When Mo_Si near the a-SiO2/monolayer MoS2 interface (within a-SiO2, 6.9 Å beyond interface 2, first shell of 4 O) is calculated with HSE06+D3(BJ) (remark: one site in one model), the net spin magnetic moment in charge state 0 is 2 Bohr magnetons, the closest-neighbor bond length of the Mo atom, to O, charge state 0 is 1.870 angstrom, the q_IAO(Mo), charge state 0 is 1.64 e and the largest Hirshfeld atomic magnetic moment, on Mo, in charge state 0 is 1.59 Bohr magnetons. When a single Cu adatom on Al(111) with Sn in a quarter of its top layer is calculated with transition-state theory on PBEsol with r²SCAN+rVV10's prefactor (remark: not checked against measurements; the adatom is metastable, as it's lower once it enters or rearranges the surface; the added element's arrangement is assumed; the prefactor is assumed, and may be tenfold off), the atomic exchange rate per path, adatom with surface atom, at 25 °C is 520000 s⁻¹, the atomic exchange rate per path, adatom with surface atom, at 100 °C is 1.2e+07 s⁻¹, the atomic exchange rate per path, adatom with surface atom, at 250 °C is 4.7e+08 s⁻¹ and the atomic exchange rate per path, adatom with surface atom, at 400 °C is 3.5e+09 s⁻¹. We ran HSE06 on r²SCAN geometries on a Ga atom (bonded to 4 O; 2.92 Å from the defect) at interstitial H (charge -1; as a hydroxyl; nearest metals Zn at 2.5 Å, Zn at 2.6 Å, In at 2.8 Å, Ga at 2.9 Å and Zn at 3.1 Å) in reduced-density amorphous InGaZnO4 (ρ = 5.24 g cm⁻³) (remark: such values missed their lab check; a learned potential made the glass; the structure isn't a minimum in HSE06; metals trap two of the electrons, and in HSE06 such forms are almost never as stable as charge +1) and found that its C_Q(⁷¹Ga) is 25.7 MHz. When the band of the O-H stretch of hydrogen-bonded OH bonded to Si (the higher in wavenumber of 2 such; one mode per cell) at the reacting site before the step O-H* + SiMe3(NC4H8) → O-SiMe2(NC4H8)* + CH4 on amorphous SiO2 with 4.1 OH per nm² (1.5 nm² cell) is calculated with DFT-PBEsol (remark: not checked against measurements; one small patch, and a learned potential made the glass; rough, from few k-points), the in-plane IR intensity per cell (x + y) is 430 km/mol. When the Vac_{O}–La_{Hf} pair in zircon-type hafnium silicate (charge -2, spin 1/2, about Cs symmetry, nucleus: Hf with 8 O at 2.09 to 2.35 Å, 3.54 Å from the atom with the most spin) is calculated with r²SCAN on HSE06 geometries, the atomic spin population (Voronoi partitioning) is 0.001 electrons. When K solute in tungsten (W) [Pm-3n, cubic] is calculated with DFT-r2SCAN (remark: this method missed its lab check on differences between solutes), the equilibrium Ea for diffusion via vacancies, from the ground-state site is 5.45 eV. We ran DD-PBE0 on HSE06 geometries on the H_{i}–Ta_{Zr} pair in monoclinic zirconia (charge -1, spin 1/2, about C1 symmetry, nucleus: Zr with 7 O at 2.07 to 2.26 Å, 3.53 Å from the atom with the most spin) and found that its atomic spin population (Voronoi partitioning) is 0.010 electrons. We ran optB88-vdW//rev-vdW-DF2 on Ru(EtCp)(dmpd) adsorbed on Ru(10-15) precovered with 1.2 (EtCp) per nm² (1.69 nm² cell, dmpd: 2,4-dimethylpentadienyl) (remark: the same calculation in rev-vdW-DF2 missed its lab check on clean surfaces) and found that its energy of adsorption (negative = exothermic) is -3.87 eV and its change in adsorption energy relative to the clean surface (positive = weaker binding) is 0.30 eV. When the reaction Ga(CH3)2* → GaCH3* + CH3* (decomposition of an adsorbed fragment; the group's CH3 moves to a surface Ge atom that is three or more bonds from its site, and its Ga atom bonds to a surface Ge atom that is two bonds from its site) at the two atoms of one dimer (Ge-Ga(CH3)2 and Ge-CH3) on otherwise clean Ge(001)-2×1 (2.56 nm² cell) is calculated with r²SCAN+rVV10, the R(C-Ge) in the transition-state geometry, new bond is 2.30 angstrom, the R(Ga-Ge) in the transition-state geometry, new bond is 3.97 angstrom, the d(Ga–C) at the TS (bond cleaved) is 2.24 angstrom and the lower bound on the imaginary frequency of the transition state is 300 1/cm. We ran HSE06-D3//r²SCAN+rVV10 on atomic N adsorbed on zinc-blende ZnS(110), with one H2S for each top Zn, a third of them split into SH and H (adsorbate loading of 0.82 per nm²) (remark: not checked against measurements; the surface is metastable, as it has a lower form; at best metastable, as a reacted form is lower in r2SCAN+rVV10) and found that its adsorption energy, defined as E(adsorbate/surface) − E(surface) − E(free adsorbate) is -2.03 eV and its binding energy relative to ½ N2 (negative = more stable than ½ N2) is 2.87 eV. When the ligand transfer F* + SiCl4 → Cl* + SiFCl3, which hands Cl to a top Mg atom (originally bonded to 5 F) on (110) MgF2 surface (surface area of 1.58 nm² per cell) is calculated with RPBE//r²SCAN+rVV10 (remark: not checked against measurements; the ligand ends on another atom), the ΔEr from isolated reactants to desorbed products is 0.07 eV and the desorption energy (E_des) of the gas-phase product is -0.81 eV. When N(CH3)2 elimination from surface-bound Mo(N(CH3)2)4, giving adsorbed Mo(N(CH3)2)3 and adsorbed N(CH3)2, on Mo(321) with 13.2 O atoms/nm² preadsorbed (in-plane cell area 1.67 nm²) is calculated with RPBE//rev-vdW-DF2 (remark: the layer has a lower arrangement that the search missed), the activation energy from the adsorbed reactant is 0.01 eV and the saddle-point energy with respect to the gaseous reactant is -0.27 eV. We ran PBEsol on r²SCAN geometries on amorphous Ir45Ta55 with one added Nb atom (initial guess: largest voids, structure relaxed, mean across sites) (remark: the same calculation in r2SCAN missed its lab check; a learned potential made the glass; single hops understate the barrier to diffusion) and found that its energy barrier of the most facile single hop is 1.95 eV. When C on O's site in beta-Ga2O3 [C2/m] (threefold (two tetrahedral Ga neighbors) O site, charge -1, 1 unpaired electron, no free-carrier scattering, 1e20 defects/cm³) is calculated with HSE06 (partly with r²SCAN force constants) + T-matrix and Boltzmann transport (remark: the same calculation in r2SCAN missed its lab check on dopants that give free carriers; the defect's scattering is probably a little low; leaves out scattering by the defect's spin or reorientation), the mean phonon relaxation rate due to defect scattering at 1.5 THz is 0.41 ns⁻¹, the mean phonon relaxation rate due to defect scattering at 2 THz is 1.9 ns⁻¹, the mean phonon relaxation rate due to defect scattering at 3 THz is 18 ns⁻¹, the mean phonon relaxation rate due to defect scattering at 4 THz is 45 ns⁻¹ and the mean phonon relaxation rate due to defect scattering at 6 THz is 37 ns⁻¹. When the band of the N-H stretch of NH bonded to two Si (one mode per cell) at the reacting site after the step N-H* + HfBr4 → N-HfBr3* + HBr on β-Si3N4(0001) with 6.0 NH2/nm² and 6.0 NH/nm² (in-plane cell area of 1.5 nm²) is calculated with rev-vdW-DF2 (remark: not checked against measurements; the product may have lower forms), the IR intensity per cell from the dynamic dipole normal to the surface is 0.2 km/mol. When heavily zinc-doped InAlP2 (P-4m2) with 12.5% aluminum-site substitution (1.4×10²¹ cm⁻³) (chemically ordered alloy, periodic neutral impurities, r2SCAN lattice of the undoped host, spin-orbit coupling neglected) is calculated with TASK on r²SCAN geometries (remark: the same calculation in HSE06 missed its lab check), the optical effective mass along c of the undoped host in the rigid-band approximation at the same hole concentration is 0.706 m_e and the hole optical effective mass perpendicular to c from the rigid bands of the pristine host at equal carrier density is 0.662 m_e. We ran LAK + Landauer transport on Ru at the Σ3 (111)[1-10] symmetric tilt grain boundary (coherent twin) in fcc Rh (substituting for Rh, 1.33 solute atoms per nm²) (remark: the same calculation in r2SCAN missed its lab check on pure metals' clean boundaries; the solute hardly binds there; the solute's site lies off the boundary plane; may not be converged) and found that its excess specific resistance relative to the clean boundary is 0.0129 fΩ m², its areal resistance is 0.0801 fΩ m², its average electron reflection coefficient is 15.2 % and its Landauer conductance per unit cross-sectional area is 1.897 ×10¹⁵ S/m². When Ir(MeCp)(chd) adsorbed on Ir(100) (chd: 1,3-cyclohexadiene) is calculated with detailed balance with unit sticking on r²SCAN+rVV10//rev-vdW-DF2 (remark: the same calculation in rev-vdW-DF2 missed its lab check on binding energies; an adsorbate's ring lies on the surface, and has nearly left its metal), the log10 of the desorption rate constant in s⁻¹ at 200 °C is -35.6, the log10 of the desorption rate constant in s⁻¹ at 300 °C is -26.0 and the log10 of the desorption rate constant in s⁻¹ at 400 °C is -19.2. We ran r²SCAN on HSE06 geometries on Ag_{Ti} in antiferrodistortive strontium titanate (charge -1, spin 1, about C1 symmetry, nucleus: Ag with 6 O at 2.07 to 2.09 Å, part of the defect and with the most spin) (remark: some of the distortion may be the host's own) and found that its atomic spin population (Voronoi partitioning) is 0.818 electrons. We ran CCSD(T)//ωB97X-D3(BJ) on the gas-phase dissociative ionization e⁻ + SnMe2(OMe)2 → SnMe(OMe)2 + CH3⁺ + 2 e⁻ (remark: not checked against measurements) and found that its 0 K thermochemical threshold energy is 12.76 eV. When the gas-phase dissociation Sc(OH)(OEt)2 → Sc(OH)(OEt) + OEt is calculated with PBE0-D3(BJ)//ωB97X-D3(BJ) (remark: not checked against measurements; a structure keeps a stray imaginary mode), the 0 K bond dissociation energy is 4.65 eV. When interstitial H near the interface of Si3N4 on the polar faces of GaN (2.5 Å into the GaN from interface 2, the N face, (000-1), of GaN against Si3N4, bonded to 1 N at charge +1, bonded to 2 Ga at charge -1) is calculated with DFT-HSE06 (remark: one site in one model), the net spin magnetic moment in charge state +1 is 0.00 Bohr magnetons, the closest-neighbor bond length of the H atom, to N, charge state +1 is 1.017 angstrom and the q_IAO(H), charge state +1 is 0.27 e. We ran r²SCAN+rVV10 on the reaction As-Se + HF → As-F + H-Se of one molecule with one As-Se bond in As2Se3 (amorphous) (at the saddle point for breaking a typical 2.41 Å bond between the As under attack (3 Se neighbors) and the leaving Se (2 As neighbors, bond angle 94°)) (remark: a learned potential made the glass; the highest of 2 saddles) and found that its Bader charge on the attacked As atom is 0.91 e, its net Bader charge on the departing Se is -0.09 e, its Bader charge on the F atom of the molecule is -0.72 e and its net Bader charge on the transferring H is -0.02 e. When V_Si near the interface of SiO2 on the 4H polytype of SiC, (1-100) face (4H-SiC region, 5.6 Å from interface no. 2, 4 C in the site's first coordination shell) is calculated with DFT-HSE06 (remark: one site in one model; the defect moves or rebonds away from this site; this method missed its lab check), the U_eff (q = +1) is 0.80 eV, the U_eff (q = 0) is -0.03 eV and the U_eff (q = -1) is 0.42 eV. When an O atom (neighbours Ga at 1.95 Å (which has 5 O), In at 2.09 Å (4 O), In at 2.32 Å (5 O), In at 2.39 Å (6 O); 2.66 Å from the defect) at an O vacancy holding one H (charge +1; as H on metal; the missing O was bonded to 2 In and 2 Ga; nearest metals Ga at 1.9 Å, Ga at 2.2 Å, In at 2.4 Å, In at 2.4 Å and Zn at 3.5 Å) in In-Ga-Zn oxide (amorphous, 2:3:1 metal atomic ratio) is calculated with HSE06 on r²SCAN geometries (remark: such values missed their lab check; a learned potential made the glass), the oxygen-17 quadrupolar coupling C_Q is -1.73 MHz and the electric field gradient asymmetry parameter is 0.64. We ran DFT (LDA) on a SnSSe/ZrSe2 van der Waals bilayer in AbC CbA stacking, upper SnSSe layer with Se facing ZrSe2, S facing vacuum and Sn in between (stacking written from the bottom layer up, anion sites capitalized, lattice mismatch fully accommodated by strain) (remark: not checked against measurements; rough, as the gap is nearly or fully closed) and found that its total energy minus that of the AbC AcB-stacked structure is 85.79 meV per unit cell, its interlayer spacing d (between the facing atomic planes) is 3.504 angstrom and its electrostatic potential jump from the vacuum below to the vacuum above is -164.2 mV. When a near-interface Se vacancy in the hBN/1L WSe2 heterostructure (at a depth of 1.6 Å in single-layer WSe2 from interface 1) is calculated with r²SCAN+rVV10 (remark: one site in one model; shallow levels aren't counted; includes a wider rearrangement of the stack), the thermodynamically stable charge state for a Fermi energy at the VBM of single-layer WSe2 is 0.00 e and the q_stable (EF = E_CBM of monolayer WSe2) is -1 e. We ran DFT-HSE06 on gallium vacancy in the vicinity of the interface between a pseudomorphic Al0.5Ga0.5N layer and GaN(0001) (Al0.5Ga0.5N side, 1.6 Å from interface 1, adjacent GaN (0001) with Ga polarity, 4 N bonded site) (remark: one site in one model; a metastable level; the defect moves or rebonds away from this site; this method missed its lab check; includes rebonding) and found that its vertical charge transition level above the GaN VBM (charge +3 → +2) is 2.02 eV, its reorganization energy in the final charge state, q = +3 → +2 is 1.09 eV, its vertical charge transition level above the GaN VBM (charge +2 → +3) is -0.17 eV, its reorganization energy in the final charge state, q = +2 → +3 is 1.11 eV and its total mass-weighted displacement, +3/+2 is 4.1 amu^½ Å. When the Hf_{Al}–C_{N} pair in wurtzite aluminum nitride [P63mc, hexagonal] (charge -1, spin 1/2, about Cs symmetry, nucleus: Al with 4 N at 1.85 to 1.90 Å, 3.2 Å from the atom with the most spin, mean of 2 alike) is calculated with DD-PBE0 on HSE06 geometries (remark: the isotropic part lacks core polarization), the isotropic component of the aluminum-27 hyperfine interaction is 22.2 MHz and the ²⁷Al dipolar hyperfine coupling b (A∥ = a_iso + 2b) is 1.13 MHz. We ran DFT-PBEsol on Ni on the Sc site at the coincidence interface between Al3Sc(111) and O-terminated α-quartz SiO2(0001) (one impurity atom per 0.87 nm², near-coincidence match of 3:4 surface cells, in-plane rotation 30°, misfit accommodated by straining SiO2 1.7% and 1.7%) (remark: the same calculation in r2SCAN missed its lab check; an idealized interface, with no sites tried inside the SiO2; the partner has distorted; a lower structure may exist; the conductor would break within itself first; the fracture surfaces are metastable; the bare oxygen-rich face may have a lower form) and found that its Rice-Wang change in work of separation per solute atom, solute on the Al3Sc fracture surface (negative if embrittling) is -0.50 eV. When a Si dangling bond (backed by three Si) near the interface of SiO2 on Si(001) (0.7 Å into the Si from interface 2, total charge 0, reaction: Si-H → bare Si + H in a nearby bond) is calculated with RPBE (remark: one path at one site in one model; the products have a lower arrangement; the same calculation in HSE06 missed its lab check), the energy of the transition state relative to the final state is 0.25 eV and the reaction energy, ΔE is 1.85 eV. When thermal ALD of CuAl2 on Al/Cu-terminated θ-CuAl2(101) from [CuCl]3, then Al(N(CH3)2)3, then H2 (doses: 10 Pa for 2 s then 100 Pa for 10 s then 100 Pa for 10 s, with 5 s purges) is calculated with a mean-field microkinetic model on rev-vdW-DF2 (worse than guessing on published processes) (remark: this model missed its lab check; growth may be false or begin too cold, as the functionals may put it too far downhill; growth from the precursor alone may be false; saturation is unsure, as dense layers rebuild the surface; no growth of CuAl2), the net Al growth per cycle at 100 °C is 0.00 atoms/nm² and the net Cu growth per cycle at 100 °C is 0.036 atoms/nm².